Simulation summary

a-InGaZnO$_4$ (cooling rate 3 K/ps), Ga atom (bonded to 4 O at 1.82 to 1.91 Å), quenched sample no. 7, free of defects
functional: r²SCAN
remark: such values missed their lab check; a learned potential made the glass
quadrupole interaction constant C_Q of the ⁷¹Ga nucleus: 14.0 MHz
η (EFG): 0.37